formula & system & theory & remark & result \\
\hline
[ZrCl$_{5}$(H$_{2}$O)]− in water & octahedral coordination, spin singlet & ωB97M-V/SMD//B3LYP-D4 with no outer waters & - & IAO net charge q(Zr) 1.20 e; average net charge per Cl ligand from IAO population analysis -0.48 e; IAO fragment charge of coordinated H2O 0.20 e; intrinsic atomic orbital (IAO) charge of the most positive hydrogen 0.445 e \\
substitutional Cl on the Al site at the RuAl(110)/Ti(0001) coincidence interface & one solute atom per 1.26 nm², matched at 10:18 surface cells, rotated by 5.3°, Ti strained by -2.2% and -4.2% & PBEsol & not checked against measurements; an idealized interface, with no sites tried inside the Ti & segregation energy at the most stable site, relative to a substitutional site in bulk RuAl (negative = favorable segregation) -1.15 eV \\